Computed values

Crystal; System; Theory; Remark; ΔE_B(Al 2p3/2) relative to the substrate line [eV]; Initial-state contribution to the substrate-referenced aluminum 2p3/2 binding-energy shift [eV]; ΔBE_final(Al 2p3/2) vs. substrate peak [eV]
amorphous Al2O3 with 7.2 F per nm²; "surface Al atom (bonded to F and 3 O; 1.6 Å below the adsorbate-free surface's top heavy atom) beside intact adsorbed ClF3, coverage 0.90 per nm²"; r²SCAN ΔSCF on r²SCAN+rVV10 geometries; "its lab check passed, but had no case like this; one small patch, and a learned potential made the glass; the surface is metastable, as it has a lower form; partly dissociated, with a bond stretched by over 18%; a bond of the surface opens"; -0.11; -0.54; 0.43